Calculated properties

DD-PBE0 on HSE06 geometries predicts that antisite nitrogen on the gallium sublattice (N_Ga) in alpha-GaN (charge -2, spin 1, about C1 symmetry, nucleus: Ga with 4 N at 1.91 to 1.93 Å, 2.69 Å from the atom with the most spin) (remark: the state is in doubt; the ground state is unsure; the isotropic part lacks core polarization) has a Fermi contact term for ⁶⁹Ga of 151 MHz and a ⁶⁹Ga anisotropic hyperfine parameter b (A∥ = a + 2b) of 11.9 MHz. PBEsol ΔSCF on r²SCAN+rVV10 geometries predicts that an O atom (bonded to C and Al, and to Cu of the surface) of intact adsorbed AlMe2(OiPr) on clean Cu(111) surface (coverage 0.67 per nm²) (remark: its lab check passed, but had no case like this) has a BE(O 1s) relative to the Fermi edge with single-line experimental calibration of 530.97 eV. DFT-r2SCAN predicts that an O atom (bonded to 2 Ga and 1 Zn; 3.60 Å from the defect) at interstitial H (charge -1; as a hydroxyl; nearest metals Zn at 2.5 Å, Zn at 2.5 Å, In at 2.7 Å, Ga at 2.7 Å and Zn at 3.2 Å) in amorphous mixed oxide of indium, gallium and zinc in the atomic proportions 2:1:3 (remark: such values missed their lab check; a learned potential made the glass; it may ionize in a larger cell; metals trap two of the electrons, and in HSE06 such forms are almost never as stable as charge +1) has a NQCC C_Q for ¹⁷O of 5.73 MHz and an EFG asymmetry parameter η of 0.39. r²SCAN on HSE06 geometries gives hafnium-site germanium (Ge_Hf) in zircon-type HfSiO₄ (charge +1, spin 1/2, about C1 symmetry, nucleus: O with 1 Si at 1.68 Å, 1 Ge at 1.93 Å and 1 Hf at 2.37 Å, 2.62 Å from the atom with the most spin) (remark: the sign means little, as η is near 1) a ¹⁷O quadrupole coupling constant of -6.05 MHz. DFT-HSE06 predicts that an N DB with two Si back bonds near the Si₃N₄/GaN interfaces on the polar faces (2.4 Å into the amorphous Si3N4 from interface 2, the N face, (000-1), of GaN against Si3N4, total charge 0, reaction: N• + H2 → N-H + H) (remark: one path at one site in one model; not checked against measurements) has a reaction energy referenced to isolated reactants, with the products fully separated of 0.33 eV. rev-vdW-DF2 gives Hf(NH₂)F₄* on Hf/N-terminated HfN(100) a net Bader charge of the adsorbate of -0.97 e, a ΔWF on adsorption, 1.03 nm² per adsorbate of 0.88 eV and a highest harmonic vibrational frequency of the adsorbate of 3431 cm^-1. PBEsol ΔSCF on r²SCAN+rVV10 geometries predicts that a surface Hf atom (bonded to 6 O, and to N of the adsorbate; 1.1 Å below the adsorbate-free surface's top heavy atom) beside intact adsorbed aniline on HfO₂(001) (monoclinic, hydroxylated, bridging OH at 7.6 nm⁻²) (coverage 0.95 per nm²) (remark: its lab check passed, but had no case like this; less sure for a transition metal in a compound) has a ΔBE(Hf 4f7/2) vs. the substrate peak of -0.12 eV. DFT-r2SCAN predicts that oxygen-site sulfur paired with a vacancy on the gallium sublattice (S_O–V_Ga) in monoclinic Ga₂O₃ (on the Ga site with 4 O neighbours at a mean 1.84 Å and the O site with 3 Ga neighbours at a mean 1.87 Å, net spin 0 μB at charge +1 and 1 μB at charge 0) (remark: one charge is never the lowest (negative U); the same atoms are lower as another defect; it has rearranged away from the named sites; the host also self-traps holes; such barriers missed their lab check, and real ones can be far lower) has a classical hole capture barrier at charge 0 from the configuration coordinate diagram of 0.08 eV. r²SCAN+rVV10 on rev-vdW-DF2 geometries predicts that an ordered monolayer of the thiol C6H5F9S (R-SH → RS* + ½ H2, R = 1H,1H,2H,2H-perfluorohexyl) on bare Pt(111) surface (remark: not checked against measurements; a small difference, which magnifies errors) has a ΔE_rxn per additional molecule for a coverage change from 2.50 to 3.00 nm⁻² (exothermic if negative) of -2.1 eV and a ΔE_rxn per additional molecule for a coverage change from 3.00 to 3.75 nm⁻² (exothermic if negative) of -2.2 eV. DFT-HSE06 predicts that a carbon substitutional paired with a tellurium substitutional (C_Si–Te_Si) in diamond cubic Si (charge +1, spin 1/2, about C3v symmetry, nucleus: Si with 4 Si at 2.34 to 2.41 Å, 3.76 Å from the atom with the most spin, mean of 6 alike) (remark: sensitive to the k-mesh; the isotropic part lacks core polarization) has a ²⁹Si principal hyperfine coupling constant (smallest in magnitude) of -6.65 MHz, an intermediate-magnitude principal value of the ²⁹Si hyperfine tensor of -7.16 MHz and a silicon-29 hyperfine interaction along the principal axis of strongest coupling of -10.1 MHz. binary-encounter-Bethe (BEB) theory on G0W0 levels//ωB97X-D3(BJ) predicts that gaseous AsMe2Ph (name: dimethyl(phenyl)arsine) (remark: not checked against measurements) has a total electron-impact ionization cross section at 10 eV of 0.577 Å², a total electron-impact ionization cross section at 12 eV of 1.94 Å², a total electron-impact ionization cross section at 15 eV of 4.78 Å², a total electron-impact ionization cross section at 20 eV of 10.4 Å², a total electron-impact ionization cross section at 30 eV of 18.3 Å² and a total electron-impact ionization cross section at 50 eV of 24.1 Å². DD-RSH-CAM predicts that aluminum-site phosphorus (P_Al) in ordered In₀.₂₅Al₀.₇₅As [P4̄3m, no. 215] (an ordered alloy) has a highest stable charge state of 2 e. DFT-HSE06 predicts that silicon-site vanadium in 3C-SiC (3C polytype, charge 0, spin 1/2, about D2d symmetry, nucleus: Si with 4 C at 1.89 Å, 4.36 Å from the atom with the most spin, mean of 4 alike) (remark: the isotropic part lacks core polarization) has an A_iso(²⁹Si) of -0.77 MHz and an A_dip(²⁹Si) (A∥ = A_iso + 2A_dip) of -0.21 MHz. G0W0@ωB97X-D3(BJ)//ωB97X-D3(BJ) gives gaseous Se(NEt2)(OH) (name: (diethylamido)(hydroxo)selenium) (remark: not checked against measurements) an ionization energy of occupied level 15, counted from the highest, degenerate levels grouped of 20.8 eV, an ionization energy of occupied level 16, counted from the highest, degenerate levels grouped of 21.8 eV, an ionization energy of occupied level 17, counted from the highest, degenerate levels grouped of 23.6 eV, an ionization energy of occupied level 18, counted from the highest, degenerate levels grouped of 24.6 eV, an ionization energy of occupied level 19, counted from the highest, degenerate levels grouped of 28.3 eV and an ionization energy of occupied level 20, counted from the highest, degenerate levels grouped of 30.9 eV. LAK with a full core hole on r²SCAN geometries predicts that an O atom (neighbours Zn at 1.83 Å (which has 3 O), Ga at 1.85 Å (4 O), Ga at 2.15 Å (5 O)) in amorphous InGaZnO₄ with a low mass density of 4.75 g cm⁻³ (defect-free, quenched sample 8, 1 eV broadening, energy scale calibrated to ZnO's measured peak) (remark: such values missed their lab check; a learned potential made the glass) has a leading-edge position of the O K-edge XAS at σ_abs = 0.25 Mb of 530.74 eV, a centre of gravity of the oxygen K-edge X-ray absorption spectrum over 528–548 eV of 538.43 eV, an O K-edge XAS peak position (1st of 4 peaks) of 533.2 eV, an O K-edge photoabsorption peak location (no. 2 of 4) of 537.3 eV, an energy of the 3rd of 4 absorption maxima at the oxygen K edge of 539.2 eV and an O K-edge XAS peak position (4th of 4 peaks) of 543.9 eV. r²SCAN+rVV10 gives the etch step F2(g) → F (on a further Ge and a further Ge) + F (on the site's neighbour Ge), with the surface's Ge-Ge parted (the first reaction of F2 near the Si-Ge back bond of (*Ge)(*GeF)(*Si)SiF) on dimerized Si₀.₅Ge₀.₅(100)-(2×1) with all dimer atoms singly capped by fluorine (near the site: one Ge that starts bonded to Si at 2.39, Ge at 2.44, Ge at 2.44 and Ge at 2.45 Å, 1.22 nm² cell) (remark: one random arrangement of the alloy; so low a frequency is only rough) a lower bound on the magnitude of the TS imaginary frequency of 140 cm^-1.